DFT results

triclinic Cs<sub>3</sub>MnO<sub>3</sub> in P-1 by DFT-HSE06 → computed bandgap energy 3.1 eV
monoclinic BaSr<sub>8</sub>Ca<sub>2</sub> in C2/m by DFT-r2SCAN → mean Bader basin volume V<sub>Bader</sub> of Ba 54.9 Å3, mean Bader basin volume V<sub>Bader</sub> of Sr 50.3 Å3, mean Bader basin volume V<sub>Bader</sub> of Ca 81.5 Å3
monoclinic Na<sub>3</sub>TlBi<sub>2</sub>Se<sub>6</sub> in C2/m by r2SCAN+rVV10 → minimum Tl–Se interatomic distance 2.87 Å, minimum Bi–Se interatomic distance 2.94 Å, minimum Na–Se interatomic distance 2.98 Å
Ag2In in C2/c by DFT-r2SCAN → ρλ along the worst axis 11.6 ×10⁻¹⁶ Ω m²